DFT results

crystal, system, theory, remark, activation barrier from the separately adsorbed reactants [eV]
the reaction Ir(EtCp)(cod)* + O* → Ir(cod)* + cyclo[C(CH2CH3)(O)CHCHCHCH]* on Ir(111) precovered with 5.0 O per nm², "1.61 nm² cell, cod: 1,5-cyclooctadiene", optB88-vdW//rev-vdW-DF2, "the same calculation in rev-vdW-DF2 missed its lab check on clean surfaces' barriers; only an estimate, as no saddle converged; DFT didn't follow the whole path", 1.95
the reaction Sc(C2H5)Cl2* + H* → ScCl2* + C2H6* on Al/Sc-terminated Al3Sc(111), -, r²SCAN+rVV10//rev-vdW-DF2, the same calculation in rev-vdW-DF2 missed its lab check, 1.45
the reaction CH3C(CH2)N* + O* → CH3C(CH)N* + OH* on Co(0001), -, RPBE//rev-vdW-DF2, -, 1.15
surface reaction N2H4(ads) + Cl(ads) → NH2NH(ads) + HCl(ads) on N/Ti-terminated TiN(100), -, rev-vdW-DF2, "this method missed its lab check; freeing the products takes more than this barrier; only an estimate, as no saddle converged; a reactant or product has no intact minimum", 1.56
reaction of adsorbed MoOCl4 with adsorbed H to produce adsorbed MoOCl3 and HCl on the Mo/N-terminated (001) surface of β-Mo2N, -, rev-vdW-DF2, "this method missed its lab check; probably too high; only an estimate, as no saddle converged", 1.21
CH3C(O)NCH2 + O → CH3C(O)NCH + OH reaction with all species adsorbed on Cu(111), -, optB88-vdW//rev-vdW-DF2, the same calculation in rev-vdW-DF2 missed its lab check, 1.05
Langmuir–Hinshelwood step cyclo[CCHCHCHCHCH](a) + O(a) → cyclo[CCCHCHCHCH](a) + OH(a) over Mo(321), -, optB88-vdW//rev-vdW-DF2, the same calculation in rev-vdW-DF2 missed its lab check, 1.19
the reaction H2* + F* → HF* + H* on Si-terminated PtSi(011) (axes b < a < c), -, rev-vdW-DF2, this method missed its lab check, 1.64